Computed values

1. Ga2AlP2As [No. 25], neutral oxygen interstitial defect, 24-atom host supercell, chemical potentials taken from the elemental phases: HSE06 hybrid DFT (remark: doubtful: it includes the strain energy of another functional's geometry) E_form -1.1 eV
2. Zr3Fe2Rh intermetallic, thin film exposing the (110) face, film thickness ~9 Å, {110}-oriented with respect to the parent cubic axes, Ru in place of the outermost Fe: GGA-PBEsol workfunction 4.2 eV
3. Cd3STe2 [Imm2], neutral Li interstitial, 30-atom cell, from the pure elements: GGA-PBEsol E_form -0.2 eV
4. titanium monotelluride (TiTe) [No. 129]: rVV10 computed Eg 0.0 eV
5. MgScRhPt intermetallic [No. 111]: GGA-PBEsol average DOS within approximately ±0.4 eV of the Fermi level 0.357 states/eV per atom
6. La2Rh3ZnGe4 (lanthanum rhodium zinc germanide) [No. 115], neutral zinc-on-rhodium antisite (4-fold site), 30-atom host supercell, chemical potentials taken from the elemental phases: r2SCAN meta-GGA E_form 0.3 eV
7. UFeC2 (uranium iron carbide) [No. 129]: HSEsol average DOS within approximately ±0.4 eV of the Fermi level 0.447 states/eV per atom
8. HfTaSe3Te [P3m1], I substituting for Te, 1 in 4: r2SCAN+D3(BJ) substitution energy -0.6 eV
9. Ti5MoZn4 intermetallic [No. 123], (110) facet, 6.7 Å thick layer: HISS workfunction 4.5 eV
10. PtPd8 intermetallic [No. 139], (001) facet, 5.8 Å thick layer: GGA-PBEsol workfunction 5.3 eV
11. TaVO5 (tantalum vanadium oxide) [No. 2]: vdW-DF computed Eg 1.7 eV
12. Cs2CaH4 (cesium calcium hydride) [No. 139], neutral hydrogen vacancy defect (1-fold site), 35-atom host supercell, chemical potentials taken from the elemental phases: HSE06 hybrid DFT (remark: doubtful: it includes the strain energy of another functional's geometry) E_form 1.1 eV
13. CaPd6Bi intermetallic [No. 123], zirconium dopant on a calcium site, 1-in-4 replacement: HSE06 hybrid DFT substitution energy -1.5 eV
14. Y6CoSn2 intermetallic [No. 157], cadmium dopant on a tin site, 1-in-6 replacement: GGA-PBEsol substitution energy 1.2 eV
15. PdCu2Al intermetallic [No. 216], (110) facet, 4.2 Å thick layer: r2SCAN meta-GGA average DOS within approximately ±0.2 eV of the Fermi level 0.359 states/eV per atom
16. Mo2Se3Te [R3m], neutral Se vacancy (site 1 of 3), 24-atom cell, from the pure elements: MACE-MPA-0 (machine-learned potential) (remark: doubtful: it includes the strain energy of another functional's geometry) E_form 2.6 eV